* Au1 Ca8 Pd5 Zn2 (#42): HSE06 (remark: doubtful: it includes the strain energy of another functional's geometry) energy of mixing from Ca4Au3Zn and Ca4Pd3Zn in the Pmm2 structure -10.21 meV/atom
* Nb2 Te3(110) surface (#11), slab thickness = 9.5 Å: PBEsol density of states within about 0.2 eV of the Fermi level 0.312 states/eV per atom
* Mg2 O8 V3(100) surface (#12), slab thickness = 9.8 Å: PBEsol ionization potential 3.12 eV
* Sc2InN3 (Pmmn), (010) surface, 9.1 Å film: r2SCAN ionization potential 4.02 eV
* CuTa2O6 (Immm): PBEsol (remark: doubtful: the moment doesn't fit the electron count, so bands are partly filled on this k-mesh) largest spin moment on one atom 0.584 μB
* Ca1 Cu2 Ge1 Se4(100) surface (#121), slab thickness = 9.1 Å: HSE12s electron affinity 3.76 eV
* Ga1 Mg1 Zn1(11-20) surface (#187), slab thickness = 10.8 Å: r2SCAN+D3(BJ) density of states within about 0.2 eV of the Fermi level 0.354 states/eV per atom
* Hf2 Rh3 Y1 (#123), neutral rhodium vacancy (13-fold site), pure-element reservoirs, 24-atom supercell: PBEsol defect formation energy 2.35 eV
* Al1 Au2 Ti1(110) surface (#123), slab thickness = 6.5 Å: PBEsol (remark: doubtful) density of states within about 0.2 eV of the Fermi level 0.863 states/eV per atom, spin polarisation near the Fermi level -7.11 %
* Ag2 Al4 Cu1 Ir1(11-20) surface (#156), slab thickness = 4.2 Å: r2SCAN+SOC (remark: doubtful: it includes the strain energy of another functional's geometry) surface energy 1.27 J/m²
* CsKIn2I4 (P2/m), neutral Cs-on-K antisite, 32-atom cell, from the pure elements: SevenNet-l3i5 (machine-learned potential) defect formation energy -0.18 eV
* Fe2 Ir5 Ni2, slab model of the (001) surface, approximately 11 Å thick, indexed in the ordered unit cell, with Cu on the outermost Fe sites: vdW-DF-C09 density of states within about 0.2 eV of the Fermi level 1.218 states/eV per atom, spin polarisation near the Fermi level 1.20 %, largest spin moment on one atom 2.375 μB